Formula  Symmetry  Theory  Volume [Å³/atom]
TiCo4Al  #216  r2SCAN  12.2
Au8GaSb2  #12  r2SCAN  20.7
CsNiCoCl6  #149  r²SCAN+U+rVV10  27.5
K2NaIrH6  #225  r2SCAN  12.9
Ca2InSn5  #55  r2SCAN  26.5
Y3BSe6  #36  r²SCAN+rVV10  24.4
CuAgSn4  #15  r2SCAN  23.8
Sc3Pd2Zn  #123  r2SCAN  18.0
BiInGa2S6  #15  r2SCAN  23.3
ordered TlSe0.5S0.5  #69  r²SCAN+rVV10  27.1
Na2Mn2VSe4  #12  r2SCAN  21.8
Li3CeSe3  #148  r2SCAN  23.7
K2AgFeCl6  #14  r²SCAN+U+rVV10  24.5
Y6CoAu2  #14  r2SCAN  27.0
CaPt2InSn  #129  r2SCAN  22.2
TlSn(SO4)2  #148  r2SCAN  15.0
NaCe4N5  #12  r2SCAN  16.1
C8H8N2Se  #14  r²SCAN+rVV10  10.1
Ca3Ag2In7  #166  r2SCAN  25.2
Tl2CeTmSe4  P2/m  r²SCAN+rVV10  29.3
BiAuOS  P21  r2SCAN  21.5
CaHf15O31  #1  r2SCAN  11.9
BaZnGeSe4  #40  r²SCAN+rVV10  28.5
La2CuSbS6  #14  r2SCAN  22.1